Calculated properties

rhombohedral Au2Ir3 (R-3m, rhombohedral) by PET-OMat-S (machine-learned potential) => elastic constant C44 57.46 GPa, Poisson's ratio (Hill average) 0.353, longitudinal speed of sound in a polycrystal 4.026 km/s, transverse speed of sound in a polycrystal 1.919 km/s, elastic Debye temperature 256.2 K
monoclinic Pb3Te7Zn4 (Cm, monoclinic) by r²SCAN => volume 35.1 Å³ per atom